DFT results

crystal & space group & case & functional & mean isomer shift δ with respect to InSb [mm/s] \\
\hline
Ca$_2$Sc$_4$Sb$_3$O$_2$ & I4/mmm, no. 139 & 121Sb Mössbauer resonance & r²SCAN & 1.92 \\
Sr$_2$Rh$_4$ZnSb$_3$ & P$\bar{4}$m2, no. 115 & 121Sb Mössbauer resonance & r²SCAN & 1.84 \\
RhPtSb$_6$ & C2/m, no. 12 & 121Sb Mössbauer resonance & r2SCAN+rVV10 & -0.96 \\
NiRuSb$_4$ & P2/m, no. 10 & 121Sb Mössbauer resonance & r²SCAN & -0.50 \\
Y5BiSb4 & R-3m & 121Sb Mössbauer spectrum & r2SCAN+rVV10 & 1.48 \\
Sb$_4$O$_4$(SO$_4$)(OH)$_2$ & Pca2$_1$, no. 29 & 121Sb Mössbauer resonance & r²SCAN & -5.02 \\
La$_4$FeSb$_2$Se$_{10}$ & Pbcm, no. 57 & 121Sb Mössbauer resonance & r2SCAN+rVV10 & -4.32 \\
La$_4$Sb$_3$Te & P2/c, no. 13 & 121Sb Mössbauer resonance & r2SCAN+rVV10 & 1.13 \\
Sr$_2$Ni$_3$CuSb$_4$ & P$\bar{4}$m2, no. 115 & 121Sb Mössbauer resonance & r²SCAN & 0.86 \\
MgSb2Se4 & Cmc21 & 121Sb Mössbauer spectrum & r2SCAN+rVV10 & -6.11 \\
CoRhSb2 & Pmma & 121Sb Mössbauer spectrum & r²SCAN & 1.03 \\
SrPdSb$_3$ & Pbcm, no. 57 & 121Sb Mössbauer resonance & r2SCAN+rVV10 & -1.12 \\